Compound; Space group; Functional; ΔEf [eV/atom]
CdAu2Al; Cm; DFT-PBEsol; -0.23
Ti3Te; Pm-3m; DFT (LDA); -0.37
CdZn2Se3; P31m; DFT-PBEsol; -0.62
SrCaAlGa; F-43m; OFR2; -0.26
ZrVGa; I4/mmm; r²SCAN+SOC; -0.45
HfRhPtMg; I-4m2; PET-OMat-S (machine-learned potential); -0.91
CrW2; C2/m; RPA@r²SCAN; 0.07
Ba3Cu2Cd2As4; P-3m1; WC; -0.72